Simulation summary

InGaP2 [P3m1], +1.5% biaxial strain in the (0001) plane by vdW-DF-cx → theoretical smallest direct gap 0.529 eV; vs experimental value: unstrained Ga0.5In0.5P (alloy, F-43m): band gap 1.9 eV (298 K, direct, random alloy (disordered Ga/In))